{"formula": "fluorinated monoclinic HfO2(-111), with 18.3 F per nm²", "case": "reaction Hf* + F* + Si(CH3)3(OCH3)(g) → Hf(OCH3)* + SiF(CH3)3(g) at a top Hf atom (originally bonded to already come out onto the surface, 6.3 Å from its site, and has 6 F), in a rebuilt form of the surface, 1.31 nm² cell", "xc": "ωB97M-V//r2SCAN+rVV10", "remark": "not checked against measurements; includes a rearrangement of the surface; the surface has many rebuilt forms, and lower ones may exist; the surface is metastable, as it has a lower form", "ΔE of ligand uptake [eV]": -0.46}
{"formula": "bare MgO(100)", "case": "reaction Mg(CH3COO)* + CH3COOH(g) → Mg(CH3COO)2* + H* (on O) at a top Mg atom (originally bonded to 5 O), 1.41 nm² cell", "xc": "ωB97M-V//r2SCAN+rVV10", "remark": "not checked against measurements; a state may be metastable", "ΔE of ligand uptake [eV]": -0.91}
{"formula": "fluorinated bixbyite In2O3(111), with 3.4 F per nm²", "case": "reaction In(acac)* + F* + Hacac(g) → In(acac)2* + HF(g) at a top In atom (originally bonded to 3 O and 3 F), 1.78 nm² cell", "xc": "HSE06-D3(BJ)//r2SCAN+rVV10", "remark": "not checked against measurements; a state may be metastable", "ΔE of ligand uptake [eV]": 0.09}
{"formula": "LaF₃ (0001)", "case": "reaction La(C2H5)2* + F* + C2H6(g) → La(C2H5)3* + HF(g) at a top La atom (originally bonded to 9 F), 1.33 nm² slab cell", "xc": "HSE06-D3(BJ)//r2SCAN+rVV10", "remark": "not checked against measurements; a state may be metastable", "ΔE of ligand uptake [eV]": 4.18}
{"formula": "fluorinated (0001)-oriented alpha-phase Al₂O₃, fluorine areal density 15.3×10¹⁴ cm⁻²", "case": "reaction Al(acac)2* + F* + Hacac(g) → Al(acac)3* + HF(g) at a top Al atom (originally bonded to 3 O and 3 F), 1.37 nm² slab cell", "xc": "RPBE//r2SCAN+rVV10", "remark": "not checked against measurements; a state may be metastable", "ΔE of ligand uptake [eV]": 1.09}
{"formula": "amorphous HfF₄ model", "case": "reaction Hf* + CO(g) → Hf(CO)* at a top Hf atom (originally bonded to 6 F), 1.39 nm² slab cell", "xc": "rev-vdW-DF2//r2SCAN+rVV10", "remark": "not checked against measurements; one site of one small amorphous model", "ΔE of ligand uptake [eV]": -0.43}
{"formula": "bare hexagonal La2O3(0001)", "case": "reaction La* + CH3OH(g) → La(OCH3)* + H* (on O) at a top La atom (originally bonded to 6 O), 1.20 nm² cell", "xc": "r2SCAN+rVV10", "remark": "not checked against measurements", "ΔE of ligand uptake [eV]": -1.05}
{"formula": "GaF₃(011̄2) surface at its five-coordinated site", "case": "reaction Ga* + F* + HNMe2(g) → Ga(NMe2)* + HF(g) at a top Ga atom (originally bonded to 5 F), 2.01 nm² slab cell", "xc": "RPBE//r2SCAN+rVV10", "remark": "not checked against measurements; a state may be metastable; a structure isn't fully relaxed; its electronic state is in doubt", "ΔE of ligand uptake [eV]": 1.83}